amorphous SiO2 with 4.1 OH/nm², reaction AlH3(NMe3) → AlH3* + NMe3 (AlH3(NMe3) = trihydrido(trimethylamine)aluminium), 1.45 nm² cell | optB88-vdW//r2SCAN+rVV10 (remark: not checked against measurements; one patch of a glass that a learned potential made; the slab has a lower form) | adsorbed-product state energy with respect to the isolated reactants -0.56 eV | E(separated products) − E(separated reactants) 0.18 eV | by-product desorption energy 0.74 eV
bare TiN(100) surface, reaction Co(CO)3(NO) → O* + C3CoNO3*, 1.16 nm² cell | rev-vdW-DF2//r2SCAN+rVV10 (remark: r2SCAN+rVV10 missed its lab check on barriers; its electronic state is in doubt; other bonds change too) | apparent activation energy relative to the separated reactants -1.24 eV
amorphous HfO2 with 6.7 OH/nm², reaction Hf(NMe2)4 → HfC8H24N4(H)* (in which the surface's O-H bond parts, with what it took from the surface in brackets; Hf(NMe2)4 = tetrakis(dimethylamido)hafnium) at a full inhibitor layer of FC6H4NH2 (bound by FC6H4NH2 + OH* → C6H5NF* + H2O; 3.3 per nm²), less one molecule per cell,, 1.19 nm² cell, gas at 10 Pa | transition-state theory on r2SCAN+rVV10 (remark: not checked against measurements; from a constrained structure, not a true saddle; one patch of a glass that a learned potential made; the product can fall back, so it assumes a further step that takes 1 s; with estimated vibrations) | log10 of net reaction events per site per second at 150 °C, disregarding competing reactions -4.9 | log10 of net reaction events per site per second at 250 °C, disregarding competing reactions -8.0 | log10 of net reaction events per site per second at 350 °C, disregarding competing reactions -10.0
clean W(110) surface, reaction Mo(NtBu)2(NMe2)2 → Mo(NtBu)(NMe2)2* + NtBu* (Mo(NtBu)2(NMe2)2 = bis(tert-butylimido)bis(dimethylamido)molybdenum) at a full inhibitor layer of aniline (bound by aniline → C6H6N* + ½ H2; 2.7 per nm²), less one molecule per cell,, 1.48 nm² cell, gas at 10 Pa | transition-state theory on rev-vdW-DF2//r2SCAN+rVV10 (remark: not checked against measurements; from a constrained structure, not a true saddle; with estimated vibrations) | log10 of the surface reaction rate constant relative to the adsorbed state, k in s⁻¹, T = 250 °C -13.8